With transition-state theory on optB88-vdW//r²SCAN+rVV10 (no better than guessing on published processes), we obtain for the initial uptake of bis(ethylcyclopentadienyl)ruthenium after the inhibitor thiophene (100 Pa; a layer with a one-molecule gap in each cell wherever it stays) on bare Ru(0001) versus amorphous Si3N4 with 4.3 NH2 and 4.3 NH per nm² (P_prec = 10 Pa) (remark: r2SCAN+rVV10 missed its lab check on sticking probabilities; first steps on ideal surfaces, not a film's selectivity; one patch of a glass that a learned potential made; the slab has a lower form; this approach missed its lab check on selectivity; uptake on Ru(0001) may be too high; uptake on Si3N4 is rough) a log10 of the uptake selectivity for Ru(0001) over Si3N4 (ratio of rates) at 150 °C of 20.3, a log10 of the uptake selectivity for Ru(0001) over Si3N4 (ratio of rates) at 250 °C of 17.0 and a log10 of the uptake selectivity for Ru(0001) over Si3N4 (ratio of rates) at 350 °C of 14.4.